## LaPdNiSb2 in P4/nmm, (100) surface, 6.8 Å film
r2SCAN results
work function φ: 4.02 eV

## Ga$_{2}$Ni$_{2}$Ca, (100) film, with a thickness of about 8 Å
HSE06 results
work function φ: 3.85 eV

## Ni2CuAl4 in R-3m, (11-20) surface, 6.1 Å film
r2SCAN results
work function φ: 4.73 eV

## chromium tetraphosphide, (001) film, with a thickness of about 11 Å
LDA results
work function φ: 5.38 eV